First-principles data

* Ca2Os2Ge2C (C2/m): HSE12s N(E) within ~0.2 eV of EF 0.278 states/eV per atom
* AuInS2 (I-42d), on the lattice of AgInS2: r²SCAN mean nearest-neighbour distance 2.513 Å, average nearest-neighbor distance at the 4-coordinate Au site 2.535 Å